- reactant complex of the gas-phase oxygen transfer Ru(cymene) + N2O → RuO(cymene) + N2, triplet; cymene: p-cymene: PBE0-D3(BJ)//ωB97X-D3(BJ) (ωB97X-V for some structures) (remark: not checked against measurements) enthalpy change from the free reactants at 298 K -79.6 kJ mol⁻¹
- initially bare diamond(100), with symmetric dimers (2×1), after adsorbing 7.9 HCl per nm², removal of one surface atom as CCl(g), 1.01 nm² cell: rev-vdW-DF2//r2SCAN+rVV10 (remark: not checked against measurements; an upper bound; r2SCAN+rVV10's magnetism here may be an artefact) energy required for removal at the least strongly held site found, any ligands being taken from the surface 9.11 eV
- amorphous In-Ga oxide (In:Ga = 1:1), O atom (bonded to 1 In and 2 Ga; 3.25 Å from the defect) at an O vacancy holding one H (charge +1; as H on metal; the missing O was bonded to 2 In and 1 Ga; nearest metals Ga at 1.7 Å, In at 2.2 Å, In at 2.3 Å, In at 3.6 Å and In at 3.7 Å): LAK on r2SCAN geometries (remark: such values missed their lab check; a learned potential made the glass) C_Q(¹⁷O) 4.75 MHz
- individual Ta adatom on Au(111) at +1.5% (tensile) in-plane biaxial strain: transition-state theory on PBEsol (remark: not checked against measurements; the adatom is metastable, as it's lower once it enters or rearranges the surface; the prefactor is assumed, and may be tenfold off; only a scale, as the barrier is under 3 kT) Γ<sub>hop</sub> per path in the easiest direction at 400 °C 8.2e+11 s⁻¹
- near-interface Zn_Al in an a-Al<sub>2</sub>O<sub>3</sub>/a-In<sub>3</sub>GaZn<sub>2</sub>O<sub>8</sub> stack, 1.3 Å into the amorphous Al2O3 from interface 1, at a site bonded to 4 O, Fermi level at the VBM of amorphous In3GaZn2O8, against hcp Zn and fcc Al: r²SCAN (remark: one site in one model; not checked against measurements) ΔH<sub>f</sub> (q = 0) 5.64 eV, ΔH<sub>f</sub> (q = -1) 5.95 eV
- Re-doped In<sub>2</sub>O<sub>3</sub> (Ia-3, 9.5×10²⁰ cm⁻³, 3.12% of In sites substituted), periodic array of neutral dopants, site beside 6 O, at the undoped r2SCAN lattice, site symmetry -3, no spin-orbit coupling: HSE06 on r2SCAN geometries (remark: this method missed its lab check) calculated host band gap change from the same number of free electrons alone (jellium countercharge, no dopant atoms) -0.108 eV, increase in the absorption threshold energy on adding the same number of electrons to the undoped host in jellium 1.134 eV, electron optical effective mass (undoped host, same electron concentration, jellium background) 0.368 m_e, unscreened plasma energy ħω_p of the undoped host at the same electron density in jellium 1.89 eV
- unsupported 6-cation-layer (010) slab cleaved from ferroelectric o-ZrO<sub>2</sub> (Pca21), polar axis c, 2×1 cell, bare, doped with 2 Y for Zr and 1 O vacancy per 54 Å² cell, dopants in the outermost cation layer: PBEsol on r2SCAN+rVV10 geometries (remark: not checked against measurements) doping reaction energy (reactant: bixbyite Y<sub>2</sub>O<sub>3</sub>, by-product: monoclinic ZrO<sub>2</sub>) -0.022 eV per Y, change in vacuum-level offset upon doping (face nearer the dopants minus far face) -1.40 eV
- SiO<sub>2</sub>(101) (α-cristobalite, single SiOH: 4.9 nm⁻²), O atom (in C4H13N2O3Si; bonded to 2 O) of the adsorbed product of the step O-SiH(NMe2)2* + O3 → O-Si(NMe2)2(OOOH)* (earlier: SiH(NMe2)3 binds at O-H and loses NMe2 as HNMe2), coverage 0.61 per nm²: PBEsol ΔSCF on r2SCAN+rVV10 geometries (remark: its lab check passed, but had no case like this; the product may have lower forms; less sure, as electrons probably drifted into a level that the hole pulls down) BE(O 1s) relative to E<sub>vac</sub> of the surface prior to adsorption (single-line experimental calibration) 540.61 eV, E<sub>B</sub>(O 1s) − E<sub>B</sub>(substrate O 1s) 2.67 eV
- 3C-CSi, Cu on the Si site, 3C polytype, charge -2, spin 1/2, about C1 symmetry: r2SCAN on HSE06 geometries total spin population on the C atoms 0.60 electrons, total spin population on the Cu atoms 0.38 electrons, total spin population on the Si atoms 0.02 electrons
- Si-terminated (021) surface of C49-TiSi<sub>2</sub> containing one Ni-on-Ti point defect at a depth of 4.5 Å, axes a < c < b, Ni relaxes off the site: rev-vdW-DF2 (remark: this method missed its lab check on pure metals; the real surface would probably be partly covered by its own adatoms) substitution energy relative to bulk Ti and ferromagnetic bulk Ni 2.47 eV
- rutile TiO2 (space group P42/mnm), Mg on Ti's site next to interstitial H, charge 0, spin 1/2, about C1 symmetry, nucleus: O with 3 Ti at 1.93 to 1.99 Å, 2.72 Å from the atom with the most spin: DD-PBE0 on HSE06 geometries (remark: this charge is never the stable one) ¹⁷O isotropic hyperfine coupling constant -7.24 MHz, ¹⁷O anisotropic hfi parameter (A∥ − a)/2 -6.62 MHz, quadrupolar coupling constant χ of oxygen-17 1.61 MHz, Voronoi spin population of the atom 0.038 electrons
- P21/c Hf<sub>0.75</sub>Zr<sub>0.25</sub>O<sub>2</sub> with 6.25% of the cations replaced by Sr, charge-balanced by O vacancies at 3.12% site concentration, stress-free, one quasi-random Hf23Zr7Sr2O62 cell: DFT-LDA (remark: not checked against measurements) total energy relative to the ferroelectric orthorhombic phase (Pca21) -21.4 meV per formula unit
- AlH(CH<sub>3</sub>)<sub>2</sub>* dissociation to Al(CH<sub>3</sub>)<sub>2</sub>* and H* on the Al/Co-terminated CoAl(110) surface with 17.6 preadsorbed Co atoms per nm², 0.91 nm² cell: rev-vdW-DF2 (remark: this method missed its lab check on clean surfaces' barriers; no saddle, as the path falls straight to the products; a reactant or product has no intact minimum; further bonds break past the saddle) E<sub>max</sub>(proposed path) − E(gas-phase reactant) -1.69 eV
- rutile GeO<sub>2</sub>, Nb on the Ge site complexed with a missing Ge atom, in the lowest form on its migration path: r²SCAN (remark: a rival form or path lies close; not checked against measurements) relaxation volume for q = -3, E<sub>F</sub> at the VBM 15.0 Å³, defect relaxation volume in charge state -3 at E<sub>F</sub> = E<sub>CBM</sub> -9.6 Å³
- amorphous InGaZnO_x (In/Ga/Zn molar ratio 10/1/1), In atom (bonded to 5 O; 3.35 Å from the defect) at an O vacancy holding two H (charge +2; as one H on metal and a hydroxyl; the missing O was bonded to 2 Ga and 1 Zn; nearest metals Ga at 1.8 Å, Zn at 1.9 Å, Ga at 2.8 Å, Ga at 3.2 Å and In at 3.5 Å): HSE06 on r2SCAN geometries (remark: such values missed their lab check, which had only other elements; a learned potential made the glass) quadrupole coupling constant C_Q of ¹¹⁵In 273 MHz
- Sr,W-codoped polar orthorhombic Hf<sub>0.5</sub>Zr<sub>0.5</sub>O<sub>2</sub> (Pca2₁) with 6.25% Sr and 6.25% W on the cation sites, stress-free, one quasi-random Hf14Zr14Sr2W2O64 cell, uniform polarization reversal through the tetragonal structure: r2SCAN+rVV10 (remark: this method missed its lab check; real films switch at far lower fields) homogeneous-switching coercive field from the path's steepest slope, forward 6.3 MV/cm, intrinsic coercive field from the maximum slope of the switching path, backward 6.9 MV/cm